DFT results

Calculations on rock salt ytterbium(II) telluride with DFT (r2SCAN) (remark: the same as without the splitting, since it is a metal in r²SCAN) yield a highest phonon at Γ with LO-TO splitting of 116 cm⁻¹. As measured, it has a zone-centre LO phonon of 145 cm⁻¹ (IR).